Calculated properties

InNbO₄ (Cmmm) | r²SCAN | mh* (∥ c) 1.9 m0 | m*h,a 2.0 m0 | effective mass of holes in the b direction 2.3 m0
La₂YMgFe (P4/mmm) | r²SCAN | compression modulus 41 GPa
BaAsH (P2₁/m) | r2SCAN+rVV10 | shortest As–H distance 1.54 Å | shortest Ba–H distance 2.88 Å
LaPd₉Sn₂ (P4/mmm) | r²SCAN | unscreened intraband plasma energy 2.83 eV | minimum Drude plasma frequency over polarization directions 2.38 eV | lowest plasmon frequency 20.92 eV | negative of the ratio of the real to the imaginary part of the permittivity at 633 nm 0.06 | solar absorptance of an opaque sample 41 % | visible light transmittance of a 10 nm film 18 %
Mo₂FeB₂ (P4/mbm) | r²SCAN | maximum local spin magnetic moment μ_spin within a sphere 2.55 μ_B | energy change from the most favourable altermagnetic order to the most favourable competing order -21 meV per magnetic atom
Ag₂HfCl₆ (P3̄1m) | r2SCAN+rVV10 shifted to the HSE06 gap | n⊥c (λ = 589 nm) 1.96 | refractive index along the c axis at 589 nm 1.90
Sr₃FeTiO₇ (I4mm) | r2SCAN+U | average Bader volume per Sr atom 15.9 Å³ | average Bader volume per Fe atom 6.7 Å³ | average Bader volume per Ti atom 6.6 Å³ | average Bader volume per O atom 13.1 Å³
Sr₂CuAu₆Sn (C2/m) | r²SCAN | average Bader volume per Sr atom 20.0 Å³ | average Bader volume per Cu atom 14.4 Å³ | average Bader volume per Au atom 26.7 Å³ | average Bader volume per Sn atom 23.3 Å³
MnTaTe2 (Cmce) | r2SCAN+rVV10 | abs(m_spin) on Mn (SOC) 3.28 μ_B | abs(m_spin) on Ta (SOC) 0.44 μ_B
SOCl2 (P21/c) | r2SCAN+rVV10 | elastic tensor component C46 -1.9 GPa
super-tetragonal BiFeO₃ | r²SCAN | mean Fe spin moment together with the spin it induces in its surroundings 4.79 μ_B
LiAlOS (Pmc2₁) | r²SCAN | Vzz at the S nucleus -5.08 ×10²¹ V/m² | (Vxx − Vyy)/Vzz at the S site 0.62 | magnitude of e²qQ/h at the S site 8.52 MHz | highest S NQR frequency 4.52 MHz
CaAg2TeS4 (Imma) | r²SCAN | shortest Te–S distance 2.66 Å | shortest Ag–S distance 2.71 Å | shortest Ca–S distance 2.78 Å
LaCo₄Ga₈ (I4/mmm) | r²SCAN | atomic volume 15 Å³/atom
Y₈RuPd₂ (C2/m) | r²SCAN | saturation magnetisation μ_0M_s 0.020 T | spin polarisation at the Fermi level -4 %
MnSb4SeS6 (C2/m) | HSE | calculated Eg (direct) 1.01 eV | calculated SOC-corrected band gap 0.88 eV
Li₄CrTi₃S₈ (Cm) | r²SCAN | effective mass of holes in the b direction 1.2 m0 | mh* (∥ c) 1.9 m0
ScVF₆ (Fm3̄m) | HSE | calculated Eg (direct) 3.73 eV
NaW₂O₂F₉ (P2/c) | r2SCAN+rVV10 | Vzz at the Na nucleus 0.49 ×10²¹ V/m² | (Vxx − Vyy)/Vzz at the Na site 0.51 | magnitude of e²qQ/h at the Na site 1.24 MHz | highest Na NQR frequency 0.645 MHz | Vzz at the W nucleus 2.41 ×10²¹ V/m² | (Vxx − Vyy)/Vzz at the W site 0.79
YMgPd₂In₄ (Amm2) | r²SCAN | average Bader volume per Y atom 16.9 Å³ | average Bader volume per Mg atom 8.0 Å³ | average Bader volume per Pd atom 24.7 Å³ | average Bader volume per In atom 24.4 Å³
C₂H₁₀CeCl₃O₃ (P1̄) | r2SCAN+rVV10 | elastic tensor component C24 -1.3 GPa | elastic tensor component C25 2.7 GPa | elastic tensor component C26 6.0 GPa | elastic tensor component C34 -4.1 GPa | elastic tensor component C35 0.2 GPa | elastic tensor component C36 -1.1 GPa
ScNi4Bi (F-43m) | r²SCAN | optical dielectric constant (real part, 633 nm) -4.0 | imaginary part of the dielectric constant at a wavelength of 633 nm 38
Ba2LaIrO6 (C2/m) | HSE | calculated Eg (direct) 1.17 eV
Cs₃Sb₂Br₃Cl₆ (P3̄m1) | r2SCAN+rVV10 | mean net atomic charge of Cs from Bader analysis 0.88 e | mean net atomic charge of Sb from Bader analysis 1.59 e | mean net atomic charge of Br from Bader analysis -0.65 e | mean net atomic charge of Cl from Bader analysis -0.64 e
Ti₄CuAlN₂ (P6̄m2) | r²SCAN | C_abs/V of a small sphere in water (400–700 nm) 14 μm²/μm³ | C_abs/V of a small sphere in water (700–1350 nm) 5.7 μm²/μm³
C20H20N4O18Tb2 (P-1) | r2SCAN+rVV10 | compression modulus 28 GPa
BaPtAs₂ (Cm) | r2SCAN+rVV10 | Im ε_inter at ħω = 0.5 eV 0.00 | Im ε_inter at ħω = 0.75 eV 0.05 | Im ε_inter at ħω = 1 eV 7.6 | Im ε_inter at ħω = 1.25 eV 13 | Im ε_inter at ħω = 1.5 eV 18 | Im ε_inter at ħω = 2 eV 16
V4GeSiN2 (P-6m2) | r²SCAN | width of the photon-energy range with hyperbolic dispersion 0.00 eV | mean interband ε″ (800–2500 nm) 56
Ba₃Zn₂ (P4/mmm) | r²SCAN (remark: metallic, and in good metals electrons carry most of the heat) | B/G 1.40 | longitudinal wave velocity 2.67 km s⁻¹ | transverse sound velocity 1.62 km s⁻¹ | Debye-averaged speed of sound 1.79 km s⁻¹ | Debye temperature TD 156 K | lower limit of lattice thermal conductivity 0.28 W/mK
La2IrAgIn (P21/m) | r²SCAN | density of states at the Fermi energy including spin-orbit interaction 0.65 per eV per atom
RbAtBr2 (R-3m) | r2SCAN+rVV10 | Vzz at the Rb nucleus 2.98 ×10²¹ V/m² | (Vxx − Vyy)/Vzz at the Rb site 0.00 | magnitude of e²qQ/h at the Rb site 9.63 MHz | highest Rb NQR frequency 4.81 MHz | Vzz at the At nucleus 394 ×10²¹ V/m² | (Vxx − Vyy)/Vzz at the At site 0.00
RbWOBr₄ (C2/m) | r2SCAN+U+rVV10 | magnetic moment 0.0 μB per atom